When Tc incorporated on the In sublattice (Tc(In)) in cubic indium(III) oxide (charge +2, spin 1, on the In site with 6 O at a mean 2.19 Å, about C2 symmetry, nucleus: In with 6 O at 2.10 to 2.37 Å, 3.41 Å from the atom with the most spin, mean of 2 alike) is calculated with PBEsol on HSE06 geometries (remark: the isotropic part lacks core polarization), the isotropic ¹¹⁵In hyperfine coupling a is 27.5 MHz and the axial ¹¹⁵In hyperfine coupling b (A∥ = a + 2b) is 1.43 MHz. We ran PBEsol on r2SCAN geometries on Pt incorporated on the Al sublattice (Pt(Al)) in OsAl [Pm-3m, cubic] (chemical potentials bounded by the elemental phases or spontaneous vacancy formation, competing compounds not considered) (remark: not checked against measurements) and found that its solution energy (Os-rich, Pt from bulk Pt) is 0.95 eV and its solution energy (Al-rich, Pt from bulk Pt) is 1.65 eV. When a surface O atom (bonded to H and 2 Al; donating an H bond to O; 3.4 Å below the adsorbate-free surface's top heavy atom) beside intact adsorbed Ta(NMe2)5 on amorphous Al2O3 bearing 7.2 OH groups per square nanometer (adsorbed at an areal density of 0.45/nm²) is calculated with r2SCAN+rVV10 (remark: one small patch, and a learned potential made the glass; the surface is metastable, as it has a lower form; partly dissociated, with a bond stretched by over 18%; at best metastable, as a reacted form is lower; a bond of the surface opens), the bond length O-H is 1.00 Å, the bond length O-Al is 1.77 Å and the hydrogen-bond length from H to its acceptor (donated to O) is 1.57 Å. When Al(C2H5)2(ads) on RuAl(110) with Al/Ru termination is calculated with RPBE//rev-vdW-DF2 (remark: the same calculation in rev-vdW-DF2 missed its lab check), the formation energy (against Al(s), CH4(g) and H2(g)) is 2.27 eV.